Computed values

According to LDA, AgRu₂Nb in P4/mmm, No. 123 (remark: doubtful: it includes the strain energy of another functional's geometry) has an E_form of 0.1 eV per atom.

According to SCAN+rVV10, Hf₂CN₄ in P-3m1, No. 164 (+3% biaxial strain in the (0001) plane, other dimensions held) has a calculated direct band gap of 2.782 eV.